Calculated properties

We ran PET-OMat-S+D3(BJ) (machine-learned potential) on Mo3S2Se4 in Cm (+0.75% biaxial strain in the (001) plane) and found that its energy relative to the unstrained cell is 0.818 meV/atom and its mean in-plane stress, positive in tension is 0.898 GPa.

We ran PBEsol on AlGaInSb₃ in Cm, #8 (-1.5% uniaxial strain along [001]) and found that its energy relative to the unstrained cell is 1.042 meV/atom and its uniaxial stress, positive in tension is -0.715 GPa.

When SnAg₂S₂Te in Cmc2₁, #36 (+1.5% uniaxial strain along [100], other dimensions held) is calculated with r2SCAN, the energy relative to the unstrained cell is 1.161 meV/atom and the uniaxial stress, positive in tension is 0.960 GPa.

When stannite ZnCu₂GeSe₄ (+2.25% biaxial strain in the (110) plane, other dimensions held) is calculated with PBEsol, the energy relative to the unstrained cell is 10.29 meV/atom and the mean in-plane stress, positive in tension is 3.266 GPa.

When Ga₈P₄As₃Sb in P3m1, #156 (+2% uniaxial strain along [11-20], other dimensions held) is calculated with r2SCAN, the energy relative to the unstrained cell is 3.462 meV/atom and the uniaxial stress, positive in tension is 2.621 GPa.

When In₅GaAs₃Sb₃ in Pmm2, #25 (+2.4% uniaxial strain along [100]) is calculated with r2SCAN, the energy relative to the unstrained cell is 3.718 meV/atom and the uniaxial stress, positive in tension is 1.504 GPa.

When RuTiTaO6 in P42nm (-1% biaxial strain in the (001) plane) is calculated with PET-OMat-S (machine-learned potential), the energy relative to the unstrained cell is 2.262 meV/atom and the mean in-plane stress, positive in tension is -3.205 GPa.

We ran EAM (force field) on CuPtZr₄ in I422, #97 (-2% biaxial strain in the (100) plane) and found that its energy relative to the unstrained cell is 3.062 meV/atom and its mean in-plane stress, positive in tension is -1.294 GPa.

We ran r2SCAN+D3(BJ) on InScTe₃ in Cmc2₁, #36 (-3% uniaxial strain along [100]) and found that its energy relative to the unstrained cell is 5.445 meV/atom and its uniaxial stress, positive in tension is -1.770 GPa.

We ran EAM (force field) on Mo₃W₄ in I4/mmm, #139 (+2% uniaxial strain along [110], other dimensions held) and found that its energy relative to the unstrained cell is 9.135 meV/atom and its uniaxial stress, positive in tension is 9.065 GPa.

When AlCdAgTe₃ in Cm, #8 (+1.6% biaxial strain in the (001) plane) is calculated with PBEsol, the energy relative to the unstrained cell is 2.742 meV/atom and the mean in-plane stress, positive in tension is 0.899 GPa.

We ran PBEsol on HfFe2Al in Fm-3m (+2% uniaxial strain along [110], other dimensions held) (remark: doubtful) and found that its energy relative to the unstrained cell is 5.204 meV/atom.